Calculated properties

With r²SCAN, we obtain for Ca$_2$Ir$_4$ZnSi$_3$ (P$\bar{4}$m2) a DOS at E$_F$ of 0.31 per eV per atom.